Computed values

Crystal	Symmetry	System	Functional	Remark	Isotropic ¹⁷⁷Hf hyperfine coupling a [MHz]	Axial ¹⁷⁷Hf hyperfine coupling b (A∥ = a + 2b) [MHz]
monoclinic HfO2	P21/c, monoclinic	Mo_i, charge +3, spin 1/2, about C1 symmetry, nucleus: Hf with 7 O at 2.06 to 2.21 Å, 2.89 Å from the atom with the most spin	r2SCAN on HSE06 geometries	hardly checked against measurements for such a metal; the isotropic part lacks core polarization	-9.67	2.13
ZrHfO4	Pc, monoclinic	V_Zr-V_O associate, polar orthorhombic phase, Hf and Zr in alternate (001) planes, charge -3, spin 1/2, on the O site with 1 Hf and 2 Zr at a mean 2.11 Å, about C1 symmetry, nucleus: Hf with 7 O at 2.04 to 2.25 Å, 6.07 Å from the atom with the most spin	HSE06	the isotropic part lacks core polarization	9.63	0.26
hafnon (HfSiO4)	-	V_Hf, charge +1, spin 1/2, about C1 symmetry, nucleus: Hf with 8 O at 2.11 to 2.29 Å, 4.22 Å from the atom with the most spin	HSE06	the state is in doubt; the isotropic part lacks core polarization	-1.31	0.14